ZrTaIr2Si2 in P21/m, Ge_Si (9-fold site), substitution level 1/8
functional: r2SCAN+D3(BJ)-ATM+SOC
electronic density of states near the Fermi level (within about 0.4 eV): 0.447 states/eV per atom

cubic perovskite BaMoO3 in Pm-3m, Cs substituting for Ba, 1 in 8
functional: r2SCAN-L
electronic density of states near the Fermi level (within about 0.4 eV): 0.396 states/eV per atom

ScIrAu2 in P4/mmm, H_i[0], 32-atom supercell
functional: HSE06
electronic density of states near the Fermi level (within about 0.4 eV): 0.145 states/eV per atom

Al in I4/mmm, Ir_Al, 6.25% Ir doping
functional: PBEsol
electronic density of states near the Fermi level (within about 0.4 eV): 0.405 states/eV per atom

RuIrO4 in I41md
functional: HISS
electronic density of states near the Fermi level (within about 0.4 eV): 0.304 states/eV per atom

IrPd7 in Fm-3m
functional: MS-B86bl
electronic density of states near the Fermi level (within about 0.4 eV): 1.539 states/eV per atom

Ti4Ga2CN in P-3m1, V substituting for Ti (next to 3 C), 1 in 16
functional: HSEsol
electronic density of states near the Fermi level (within about 0.4 eV): 0.290 states/eV per atom

Ti3WAl2C2 in P3m1, Mo_Ti (site 2 of 3), substitution level 1/12
functional: HSE03+SOC
electronic density of states near the Fermi level (within about 0.4 eV): 0.354 states/eV per atom

CaZn3Ga in I4mm, Sn substituting for Ga, 1 in 5
functional: SOGGA
electronic density of states near the Fermi level (within about 0.4 eV): 0.389 states/eV per atom

HoPtSi in Pnma
functional: r2SCAN
electronic density of states near the Fermi level (within about 0.4 eV): 0.770 states/eV per atom
spin polarization ratio near the Fermi energy: -50.13 %
highest spin moment of any atom: 3.820 μ_B

CoFeNiO4 in Imma, Zn substituting for Ni, 1 in 4
functional: PBEsol
remark: doubtful
electronic density of states near the Fermi level (within about 0.4 eV): 0.379 states/eV per atom
spin polarization ratio near the Fermi energy: -35.58 %
net μ_spin per cell: 14 μ_B
highest spin moment of any atom: 3.339 μ_B

hexagonal ZrO, Ag_Zr (6-fold site), substitution level 1/18
functional: PBEsol
electronic density of states near the Fermi level (within about 0.4 eV): 0.251 states/eV per atom